Formula, Symmetry, Case, Method, Remark, Result
gas-phase reaction Hf(NiPr2)4 → HfH(NiPr2)3 + iPrN=CMe2, -, -, PBE0-D3(BJ)//ωB97M-V, not checked against measurements, "ΔH^‡(298 K), single step 163.0 kJ/mol"
bare W(110) slab, -, "bis(tert-butylimido)bis(dimethylamido)molybdenum adsorbed, 1.48 nm² supercell", r2SCAN+rVV10, -, ΔE_ads for the molecularly adsorbed state (negative = stable) -5.57 eV
C_Se point defect in unsupported puckered 2D SnSe, -, -, r2SCAN+rVV10 + SOC, one charge is never the lowest in HSE06 (negative U); such values missed their lab check, acceptor ionization energy (0/-) 0.57 eV; (0/-) thermodynamic transition level below the conduction band edge 0.73 eV; (0/-1) charge transition level relative to the vacuum level -4.07 eV
gas-phase dissociation Fe(CO)3(NMe3)⁺ → Fe(CO)3⁺ + NMe3, -, -, ωB97M-V//ωB97X-D3(BJ), not checked against measurements; far from the other functionals; a ground state's spin is unsure, E_diss at 0 K 2.04 eV
Ca/Hf co-doped rocksalt AlN with 25% Ca and 25% Hf on the cation sites, -, "no applied stress, one SQS realization with cell contents Al24Ca12Hf12N48", GGA-PBEsol, the same calculation in r2SCAN+rVV10 missed its lab check, total energy difference with respect to the wurtzite phase 22.3 meV per formula unit
Ga-Zn-O in the amorphous phase (Ga:Zn at. ratio 1:1), -, "Ga atom (bonded to 5 O; 3.22 Å from the defect) at an O vacancy holding one H (charge +1; as H on metal; the missing O was bonded to 3 Ga; nearest metals Ga at 1.7 Å, Ga at 2.0 Å, Ga at 2.7 Å, Zn at 3.2 Å and Zn at 3.2 Å)", HSE06 on r2SCAN geometries, such values missed their lab check; a learned potential made the glass, ⁷¹Ga C_Q -19.6 MHz
α-cristobalite SiO2(101) with 4.9 single silanols per nm², -, "O atom (in C6H17HfN2O2; bonded to H, O and Hf; donating an H bond to O) of the adsorbed product of the step O-Hf(NEtMe)3* + H2O2 → O-Hf(NEtMe)2(OOH)* + HNEtMe (earlier: Hf(NEtMe)4 binds at O-H and loses NEtMe as HNEtMe), coverage 0.61 per nm²", r2SCAN ΔSCF on r2SCAN+rVV10 geometries, not checked against measurements; the product may have lower forms, initial-state part of the O 1s shift (relative to O bonded to H and O in gaseous H2O2) 0.50 eV
Ir, Fm-3m, V on Ir's site at the coherent twin boundary on (111), PBEsol on r2SCAN geometries, not checked against measurements; the reference site may not be converged, "E_seg at the site nearest the fault plane, negative for binding -0.128 eV; segregation energy at the lowest-energy site near the fault (negative = bound) -0.124 eV"
Ta(NH3)F4* → TaF4* + NH3* on the N-terminated ε-TaN(10-11) surface, -, -, r2SCAN+rVV10//rev-vdW-DF2, "the same calculation in rev-vdW-DF2 missed its lab check; the barrier may be too low, as DFT didn't follow the whole path", reaction barrier measured from the adsorbed reactant 0.72 eV
trivalent silicon defect bonded to three carbon atoms near the interface of SiO2 on the polar faces of 4H-SiC, -, 0.8 Å into the 4H-SiC from its (0001) silicon-face interface with SiO2 (interface 1), TASK, one site in one model; shallow levels aren't counted, lowest-formation-energy charge state with the Fermi level at the valence band edge of 4H-SiC 1 e; stable charge state at the CBM of 4H-SiC 0.00 e
the gas-phase dissociation SnF(dmamp)⁺ → SnF + dmamp⁺ (rearranged), -, dmamp: 1-dimethylamino-2-methyl-2-propoxo, ωB97M-V//ωB97X-D3(BJ), not checked against measurements, E_diss at 0 K 0.68 eV
porous methylated silica glass (SiCOH) containing two CH3 groups per three Si (modeled by Si27C18O45H54), -, "reaction Si-O + H2O → Si-OH + H-O of one molecule with one Si-O bond, scission of a representative 1.63 Å bond, with 3 O and 1 C around the attacked silicon and 2 Si subtending 133° at the leaving oxygen", rev-vdW-DF2 on r2SCAN+rVV10 geometries, the same calculation in r2SCAN+rVV10 missed its lab check on reaction energies; the glass is a bond-switching model, reaction energy relative to the gas-phase molecule and the pristine glass (negative = exothermic) 0.03 eV
third transition state in the aqueous cleavage of the Si-N bond of Si(NH2)3-NHSiH3 (a cluster model of silicon nitride) by HF with H3O⁺, -, "3 further explicit waters, etchant at 1 mol/L, its parts already together, associative path; at this point: 2 H transfers", B3LYP-D4/C-PCM, -, Si–N distance to the leaving group 1.772 angstrom; imag. freq. (abs. value) 1027 1/cm
"hydroxylated (-111) surface of monoclinic ZrO2, with 4.5 bridging OH groups per nm²", -, "(cyclopentadienyl)trimethoxohafnium adsorbed, 1.33 nm² supercell", r2SCAN+rVV10, includes a rearrangement of the surface, "Δμz of the cell on adsorption, with z along the outward normal and positive meaning positive end outward 0.21 e Å; vibrational zero-point term in the adsorption energy 0.13 eV; entropy change on adsorption (harmonic approximation, 250 °C, 1 bar) -305 J/(mol K)"
B-for-Si substitution at the (110) twin interface in MnP-type NiSi, -, "substituted for the most compressed Si atom, one solute atom per 0.68 nm² of grain boundary", r²SCAN, not checked against measurements, E_seg vs. substitutional solute in bulk NiSi (E_seg < 0: segregation favored) -0.01 eV
zinc-blende aluminum arsenide, -, "La_Al defect, charge-neutral", HSE, "its small supercell probably lowers the symmetry; from a small supercell, whose images affect the defect strongly", La–As distance to the 4 nearest As neighbors 2.83 angstrom; La–As stretching force constant for the 4 nearest As neighbors 6.9 eV/Å²
a Ga dangling bond (backed by two As and one O) near the interface of Al2O3 on cation-terminated In0.5Ga0.5As(001), -, "0.5 Å into the In0.5Ga0.5As from interface 2, the lower cation-terminated (001) face of In0.5Ga0.5As against Al2O3, total charge 0, reaction: among the atoms of Ga• + HF, a step that breaks In-As, In-F, Al-O and O-H and forms Ga-F, In-H and Al-F", r2SCAN + transition-state theory with a kT/h prefactor, one path at one site in one model; a more direct path may be much lower; the products have a lower arrangement; not checked against measurements, common logarithm of the zero-point-corrected back-reaction rate in s⁻¹ at 125 °C 10.0; common logarithm of the zero-point-corrected back-reaction rate in s⁻¹ at 400 °C 11.4
"HfO2(-111) (monoclinic, clean surface)", -, "surface Hf atom (bonded to 6 O, and to F of the adsorbate; 1.2 Å below the adsorbate-free surface's top heavy atom; one of 3 alike) beside reacted MoF6 (split into F5Mo (on Hf and O) and F (on Hf)), at a coverage of 0.76/nm²", PBEsol ΔSCF on r2SCAN+rVV10 geometries, "its lab check passed, but had no case like this; its calibration, in a metal, may not carry over; other products may be lower; less sure for a transition metal in a compound", "EB(Hf 4f7/2) (adsorbate-free surface E_vac = 0, calibrated to one experimental line) 21.28 eV"
gas-phase dissociation InMeF(dmp)⁻ (rearranged) → InMe(dmp)⁻ + F, -, dmp: 3-dimethylaminopropyl, ωB97M-V//ωB97X-D3(BJ), not checked against measurements; the ion is at best metastable; a dipole-bound anion wouldn't show in this basis, E_diss at 0 K 4.48 eV
In-Zn-O in the amorphous phase (In:Zn at. ratio 5:1), -, "In atom (neighbours O at 2.03, 2.15, 2.16, 2.31 and 2.36 Å; H at 1.82 Å; nearest metal Zn at 2.98 Å; 1.82 Å from the defect) at interstitial H (charge -1; as H on metal; nearest metals In at 1.8 Å, In at 2.6 Å, In at 2.7 Å, In at 3.0 Å and In at 3.1 Å)", HSE06 ΔSCF on r2SCAN geometries, "not checked against measurements; a learned potential made the glass; usually not the lowest form at this charge; without the cell's charged background, about 0.2 eV higher per unit of positive charge", In 3d XPS binding energy shift vs. the mean over In atoms in the defect-free film -0.60 eV
"Gd- and Nb-codoped o-Hf0.5Zr0.5O2 (Pca2₁), Gd at 12.5% and Nb at 12.5% of the cation sublattice", -, "no applied stress, one SQS realization with cell contents Hf12Zr12Gd4Nb4O64", r2SCAN+rVV10, -, one third of the trace of the static dielectric tensor at fixed strain 26.2; static dielectric constant along the long a axis at fixed strain 22.0; ε22^S (static) 28.3; static dielectric constant along the polar c axis at fixed strain 28.2
reaction Ru(Cp)* + H* → Ru* + CpH* on Al-terminated RuAl(100), -, -, harmonic transition-state theory on r2SCAN+rVV10//rev-vdW-DF2, "the same calculation in rev-vdW-DF2 missed its lab check on barriers; the path may rise further; only an estimate, as no saddle converged", log10 of the forward rate constant in site⁻¹ s⁻¹ at 200 °C and unit coverages -10.2; log10 of the forward rate constant in site⁻¹ s⁻¹ at 300 °C and unit coverages -5.9; log10 of the forward rate constant in site⁻¹ s⁻¹ at 400 °C and unit coverages -2.8; base-10 logarithm of the per-site reverse rate constant in s⁻¹ at 300 °C and unit coverages 10.5
amorphous HfO2 on amorphous InGaZnO4, -, Ga atom (bonded to 4 O at 1.82 to 1.88 Å; 2.7 Å from the defect's centre; 5.8 Å into the amorphous InGaZnO4 from the interface) at an O vacancy (charge +2; 6.5 Å into the amorphous InGaZnO4 from the interface) in a stack, PBEsol ΔSCF on HSE06 geometries, atoms' shifts narrowly missed their lab check; one small model of the interface, "Ga 2p BE shift (reference: mean peak position inside the amorphous InGaZnO4, defect absent) 0.68 eV; Ga 2p ΔBE (initial-state part, ref. mean BE inside a-InGaZnO4 without the defect) 0.65 eV; core-hole relaxation contribution to the Ga 2p chemical shift vs. the defect-free a-InGaZnO4 interior average 0.03 eV"
Ru(C2H5)Cp(CO)2 adsorbed on Ru(0001) precovered with 7.5 NH per nm², -, 1.59 nm² cell, rev-vdW-DF2, this method missed its lab check on clean surfaces, energy of adsorption (negative = exothermic) -1.83 eV; shift in adsorption energy vs. the clean surface (positive if weaker) 0.98 eV
"NMe3 adsorbed on bare Si(100), with buckled dimers (p(2×2))", -, "intact molecule, surface coverage 0.85 nm^-2", HSE06-D3//r2SCAN+rVV10, the same calculation in r2SCAN+rVV10 missed its lab check, "adsorption energy, defined as E(adsorbate/surface) − E(surface) − E(free adsorbate) -1.95 eV"
β-gallium oxide, C2/m, "W_Ga defect, global-minimum configuration found for each charge state", HSE, not checked against measurements, "relaxation volume at charge +2, Fermi level at the top of the valence band 4.9 Å³; relaxation volume at charge +2, Fermi level at the bottom of the conduction band 19.8 Å³"
an O vacancy with added F near the interface of amorphous Al2O3 on amorphous In3GaZn2O8, -, 1.3 Å into the amorphous In3GaZn2O8 from interface 1, r²SCAN, one site in one model; a nearby site is lower; a lower state of another sort isn't counted; a lower structure may be missing; not checked against measurements, "F dissociation energy to interstitial F 5.9 Å into a-In3GaZn2O8, EF at the VBM of a-In3GaZn2O8 1.30 eV; Eb (positive if bound) vs. interstitial F 5.9 Å into amorphous In3GaZn2O8, EF at mid-gap of amorphous In3GaZn2O8 1.30 eV; F binding energy relative to interstitial F 5.9 Å into a-In3GaZn2O8, positive if bound, EF at the CBM of a-In3GaZn2O8 1.30 eV"
free-standing (0001) film of 4 cation layers cut from hexagonal (P-3m1) La2O3, -, "2×2 slab with H2O adsorbed on both sides, 7 per 53 Å² on each, indexed to a 3.9 × 3.9 × 6.1 Å cell", r2SCAN+rVV10, "not checked against measurements; the film left that phase as it relaxed, and what it became depends on the search; the phase may yet survive in DFT", "average Bader charge on the cations of cation plane 1, counting inwards from the surface (mean of the two sides) 2.17 e; average Bader charge on the cations of cation plane 2, counting inwards from the surface (mean of the two sides) 2.11 e"
free pair of neutral titanium and cobalt atoms, -, "lowest state identified, atoms colliding head-on, vs. initial relative kinetic energy", scalar-relativistic LDA, not checked against measurements, minimum approach distance at an energy of 1 eV 1.324 angstrom; minimum approach distance at an energy of 3 eV 1.290 angstrom; minimum approach distance at an energy of 10 eV 1.205 angstrom; minimum approach distance at an energy of 30 eV 1.073 angstrom; minimum approach distance at an energy of 100 eV 0.876 angstrom; minimum approach distance at an energy of 300 eV 0.688 angstrom
PH3 on GaN(0001) with 75% of top Ga sites capped by NH2 and 25% by NH3, -, "intact molecule, surface coverage 0.95 nm^-2", rev-vdW-DF2//r2SCAN+rVV10, not checked against measurements; the slab has an unscreened polarization field, "adsorption energy, defined as E(adsorbate/surface) − E(surface) − E(free adsorbate) -0.20 eV"
amorphous Ga-Zn oxide (Ga:Zn = 2:1), -, "Ga atom (bonded to 4 O at 1.83 to 1.92 Å), defect-free, quenched sample 2", r2SCAN with semicore states, such values missed their lab check; a learned potential made the glass, ⁷¹Ga C_Q 37.2 MHz
isolated slab of 2 cation layers cleaved from bulk brookite TiO2 parallel to (100), -, "indexed with a = 9.2 Å, b = 5.4 Å, c = 5.1 Å, no adsorbates", r2SCAN+rVV10, "this method missed its lab check; the film left that phase as it relaxed, and what it became depends on the search", "interlayer relaxation between cation layers 1 and 2 relative to the bulk (numbered from the surface, averaged over both faces) -12.3 %"